- Zn interstitial in a-Ru₅₀Ti₅₀, initially placed in the largest voids and relaxed, averaged over sites: DFT-r2SCAN (remark: a learned potential made the glass) Bader charge of Zn at the transition state of the easiest hop -0.29 e, V_Bader(Zn) at the lowest-barrier saddle point 14.5 Å^3, atomic magnetic moment of Zn at the saddle of the minimum-barrier hop 0 μ_B, distance between Zn and the closest neighboring atom at the saddle point of the lowest-barrier jump 2.45 Å
- ZrB₂ (P6/mmm, no. 191), Zn diffusion via vacancies, substituting for Zr, as a complex with a vacant Zr site: DFT-r2SCAN Bader charge on Zn in the most stable configuration 0.67 e, local magnetic moment on Zn in the most stable configuration 0 μ_B, ground-state relaxation volume -4.3 Å^3, d_min(Zn-B) in the lowest-energy configuration 2.18 Å, d_min(Zn-Zr) in the lowest-energy configuration 2.83 Å